Co7Ge6Zr4 [Im-3m, cubic], substitutional antimony on the germanium site (Sb_Ge), on 1 of 12 sublattice sites
functional: PET-OMat-S (machine-learned potential)
energy of substitution: 0.86 eV

Bi2HgSn [Fm-3m, cubic], substitutional gallium on the tin site (Ga_Sn), on 1 of 8 sublattice sites
functional: DFT-HSE06
remark: doubtful
energy of substitution: -0.20 eV

Ga3Hf3Ta2 [P6_3/mcm, hexagonal], substitutional silicon on the gallium site (Si_Ga), on 1 of 12 sublattice sites
functional: DFT-PBEsol
energy of substitution: -1.03 eV

FeRhTaZn [F-43m, cubic], substitutional niobium on the tantalum site (Nb_Ta), on 1 of 8 sublattice sites
functional: DFT-PBEsol
energy of substitution: 0.21 eV

AuGeAs2 [I-42d], Ga substituting for Au, 1 in 8
functional: DFT-PBEsol
energy of substitution: -0.91 eV

La5Sb8Y3 [R-3m, rhombohedral], substitutional hafnium on the yttrium site (Hf_Y), on 1 of 6 sublattice sites
functional: r²SCAN-L
remark: doubtful: it includes the strain energy of another functional's geometry
energy of substitution: 1.78 eV

Cs3KS2 [P-4m2], Ba substituting for Cs (site 2 of 3), 1 in 12
functional: DFT-r2SCAN
energy of substitution: 0.14 eV

h-Al2Ti, substitutional indium on the titanium site (In_Ti), on 1 of 12 sublattice sites
functional: r²SCAN+SOC
energy of substitution: 2.72 eV

O5SiSr3 [P4/ncc, tetragonal], substitutional hydrogen on the oxygen site (H_O) (5-fold site), on 1 of 20 sublattice sites
functional: DFT-PBEsol
remark: doubtful
energy of substitution: 6.10 eV

AsB6P5 [Cm, monoclinic], substitutional sulfur on the phosphorus site (S_P) (site 2 of 5), on 1 of 10 sublattice sites
functional: PET-MAD-S 1.6 (machine-learned potential)
energy of substitution: 0.61 eV

ordered Cd0.625Zn0.375S [P3m1, trigonal], substitutional gallium on the cadmium site (Ga_Cd) (site 2 of 5), on 1 of 15 sublattice sites
functional: DFT-PBEsol
energy of substitution: 0.68 eV

Mg2O4Si [Cmc2_1, orthorhombic], substitutional palladium on the magnesium site (Pd_Mg) (4-fold site), on 1 of 12 sublattice sites
functional: r²SCAN+rVV10
remark: doubtful: it includes the strain energy of another functional's geometry
energy of substitution: 6.05 eV

1T-Se2V, substitutional sulfur on the selenium site (S_Se), on 1 of 18 sublattice sites
functional: rVV10
energy of substitution: -0.53 eV

CuF5Rb2 [P4/mmm, tetragonal], substitutional chlorine on the fluorine site (Cl_F) (5-fold site), on 1 of 20 sublattice sites
functional: DFT-r2SCAN
energy of substitution: 2.31 eV

AlB2N3 [Pm, monoclinic], substitutional sulfur on the nitrogen site (S_N) (site 4 of 6), on 1 of 36 sublattice sites
functional: PET-OMat-S (machine-learned potential)
energy of substitution: 2.26 eV

CrCoGe [P63/mmc], Al substituting for Ge, 1 in 12
functional: SevenNet-l3i5 (machine-learned potential)
energy of substitution: -0.30 eV

HfCo4Ge6 [I-42m], Sb substituting for Ge (site 1 of 2), 1 in 18
functional: GAM
remark: doubtful: it includes the strain energy of another functional's geometry
energy of substitution: 1.15 eV

ordered Ba0.5Ca0.5CuSi [P-3m1, trigonal], substitutional aluminum on the silicon site (Al_Si), on 1 of 8 sublattice sites
functional: MACE-MPA-0 (machine-learned potential)
energy of substitution: 0.50 eV

ordered In0.25Ga0.75Te0.25Se0.75 [P3m1, trigonal], substitutional iodine on the tellurium site (I_Te), on 1 of 4 sublattice sites
functional: DFT (LDA)
remark: doubtful: it includes the strain energy of another functional's geometry
energy of substitution: 0.15 eV

orthorhombic Al6Mn, substitutional arsenic on the manganese site (As_Mn), on 1 of 4 sublattice sites
functional: DFT-PBEsol
energy of substitution: 2.47 eV

Ru3Co5Si8 [R3], Pt substituting for Co (next to 7 Si), 1 in 10
functional: DFT-r2SCAN
remark: doubtful: it includes the strain energy of another functional's geometry
energy of substitution: 0.28 eV

enargite (AsCu3S4), substitutional iron on the copper site (Fe_Cu) (site 1 of 2), on 1 of 12 sublattice sites
functional: r²SCAN+rVV10
remark: doubtful: it includes the strain energy of another functional's geometry
energy of substitution: 0.18 eV

CoMn2Sn [F-43m, cubic], substitutional titanium on the manganese site (Ti_Mn) (next to 4 Mn and 4 Sn), on 1 of 16 sublattice sites
functional: MACE-MPA-0 (machine-learned potential)
energy of substitution: -0.40 eV

ordered Sr0.5Ca0.5Ag [P4/mmm, tetragonal], substitutional potassium on the strontium site (K_Sr), on 1 of 8 sublattice sites
functional: SevenNet-l3i5 (machine-learned potential)
energy of substitution: 0.85 eV